Simulation summary

According to r2SCAN meta-GGA, the (100) facet of SnGe$_3$O$_8$ (Cmmm) has a specific surface energy of 1.15 J m⁻².